Simulation summary

| Formula | Symmetry | System | Method | Remark | Result |
|---|---|---|---|---|---|
| bromine-doped 2H-WSe2 (P63/mmc) at a doping level of 5.0×10²⁰ atoms/cm³ (1.56% Se-site substitution) | - | bulk layered material, ordered neutral dopants, lattice constants fixed at pristine r2SCAN+rVV10 values, SOC neglected | LAK on r²SCAN+rVV10 geometries | not checked against measurements | lowest majority-spin CBM sublevel shift (doped minus undoped) -0.126 eV; share of spectral weight held by the lowest level resulting from the splitting of the majority-spin CBM 46 %; shift ΔE of the second-lowest CBM-derived majority-spin level upon doping -0.046 eV; second-lowest split CB-edge level spectral weight, majority spin 40 % |
| rhombohedral lanthanum aluminate | R-3c | hafnium on the aluminum site next to the hydrogen interstitial, charge 0, C1 symmetry, local vibrational mode: the 3rd highest of 3 found about its light atoms | r2SCAN | - | harm. freq. 1224 1/cm; wavenumber ν̃ in the harmonic approximation for ²H on the defect's H site 895 1/cm |
| amorphous As2Se3 | - | reaction As-As + HF → As-F + H-As of one molecule with one As-As bond, at one 2.57 Å bond picked for a low transition state, with the attacked As bonded to 2 Se and 1 As, and the leaving As to 2 Se and 1 As at angles of 93° and 104° to the bond | rev-vdW-DF2 on r²SCAN+rVV10 geometries | not checked against measurements; a learned potential made the glass | pre-reactive complex energy relative to the separated reactants (free molecule and empty glass) -0.31 eV |
| amorphous In-Zn-O with In:Zn = 5:1 | - | O atom (bonded to 2 In and 1 Zn; 2.89 Å from the defect) at interstitial H (charge -1; as a hydroxyl; nearest metals In at 2.6 Å, In at 2.6 Å, In at 2.7 Å, Zn at 2.9 Å and In at 2.9 Å) | r2SCAN | such values missed their lab check; a learned potential made the glass; it may ionize in a larger cell; metals trap two of the electrons, and in HSE06 such forms are almost never as stable as charge +1; includes a lasting rearrangement of the glass; the sign means little, as η is near 1 | C_Q(¹⁷O) -3.82 MHz; electric field gradient asymmetry parameter 0.94 |
| bare amorphous HfO2 | - | surface O atom (bonded to 2 Hf, and to Si of the adsorbate; 0.4 Å below the adsorbate-free surface's top heavy atom) beside reacted SiMe3Cl (split into C3H9Si (on O) and Cl (on Hf)), coverage 0.84 per nm² | PBEsol ΔSCF on r²SCAN+rVV10 geometries | its lab check passed, but had no case like this; one small patch, and a learned potential made the glass; other products may be lower | binding energy E_b of the oxygen 1s level with respect to the vacuum level of the surface without adsorbates (calibrated to one measured line) 536.33 eV; O 1s binding energy shift relative to the substrate peak 0.55 eV |
| the reaction SiI2* → SiI* + I* on Si-terminated NbSi2(10-12) precovered with 15.6 Si per nm² | - | 1.53 nm² cell | optB88-vdW//rev-vdW-DF2 | the same calculation in rev-vdW-DF2 missed its lab check on clean surfaces' barriers; the surface itself rearranges; the layer rearranges into a lower form than its reference; an adsorbed state may be short-lived; the layer has a lower arrangement that the search missed; the layer is metastable | energy barrier for the surface reaction from the adsorbed initial state 0.09 eV; reverse barrier height, E_b,rev, from products at infinite separation on the surface 0.56 eV |
| gaseous NFCl2 | - | name: dichlorofluoroamine | binary-encounter-Bethe (BEB) theory on G0W0 levels//ωB97X-D3(BJ) | not checked against measurements | 100 eV total electron ionisation (EI) cross-section 9.09 Å²; 200 eV total electron ionisation (EI) cross-section 7.49 Å²; 500 eV total electron ionisation (EI) cross-section 4.53 Å²; 1000 eV total electron ionisation (EI) cross-section 2.78 Å² |
| adsorbate-free Co(0001) surface | - | ordered monolayer of the alcohol C18H38O (R-OH → RO* + ½ H2, R = octadecyl), surface density 3.81 molecules per nm², 1 in each cell | r²SCAN+rVV10 on rev-vdW-DF2 geometries | this kind of calculation missed its lab check; such changes were mostly too negative | WF shift vs. uncoated substrate -1.89 eV |
| gaseous TiF(NH2) | - | name: amidofluorotitanium | G0W0@ωB97X-D3(BJ)//ωB97X-D3(BJ) | not checked against measurements | vertical ionization energy from occupied level 1 (counted from the HOMO, degenerate levels as one) 7.1 eV; vertical ionization energy from occupied level 2 (counted from the HOMO, degenerate levels as one) 8.4 eV; vertical ionization energy from occupied level 3 (counted from the HOMO, degenerate levels as one) 9.8 eV; vertical ionization energy from occupied level 4 (counted from the HOMO, degenerate levels as one) 12.8 eV; vertical ionization energy from occupied level 5 (counted from the HOMO, degenerate levels as one) 13.9 eV; vertical ionization energy from occupied level 6 (counted from the HOMO, degenerate levels as one) 14.4 eV |
| reaction Ti(CH2)(CH3)Cp2* → Ti(CH3)Cp2* + CH2* on Si-terminated C49-TiSi2(021) (axes a < c < b) | - | - | harmonic transition-state theory on r²SCAN+rVV10//rev-vdW-DF2 | the same calculation in rev-vdW-DF2 missed its lab check on barriers | log10 of the forward rate constant in s⁻¹ at 200 °C 3.3; log10 of the forward rate constant in s⁻¹ at 300 °C 4.9; log10 of the forward rate constant in s⁻¹ at 400 °C 6.0; log10 of the reverse reaction rate per site in s⁻¹ at unit coverages and 300 °C 5.2 |
| As on Ga's site near the interface of Al2O3 on cation-terminated In0.5Ga0.5As(001) | - | 0.6 Å into the In0.5Ga0.5As from interface 1, the upper cation-terminated (001) face of In0.5Ga0.5As against Al2O3 | HSE06 | one site in one model; a metastable level; this method missed its lab check | Fermi level position above the In0.5Ga0.5As VBM where the stable charge state changes between +2 and +1 0.51 eV; Fermi level position above the In0.5Ga0.5As VBM where the stable charge state changes between +1 and 0 0.27 eV |
| Ge(111) capped by a monolayer of Br, one on each topmost Ge | - | etch step (*Ge)2GeBr2 + F(g) → (*Ge)GeBr2F + *Ge• (F• breaking the Ge-Ge back bond; once the site has reacted with 1 Br2), 1.25 nm² slab cell | r²SCAN+rVV10 | this method missed its lab check on barriers; an adsorbed atom starts beneath the surface; includes the strain of a crowded layer; no saddle was found; semilocal DFT tends to lower or remove radicals' barriers | transition-state energy relative to the initial state of the path 0.00 eV |